Calculated properties

| Crystal | Symmetry | Method | Result |
|---|---|---|---|
| CrAu8In2 | No. 71 | r2SCAN | N(E_F) including spin-orbit coupling 0.33 per eV per atom |
| AgFe2GaTe4 | I-42m | r²SCAN+rVV10 | number of electrons in occupied 4p states per Ga atom 1.9; number of electrons in occupied 5s states per Te atom 1.7; VBM-referenced center of mass of the occupied Te 5s partial DOS -11.60 eV; number of electrons in occupied 5p states per Te atom 4.6; VBM-referenced center of mass of the occupied Te 5p partial DOS -3.05 eV |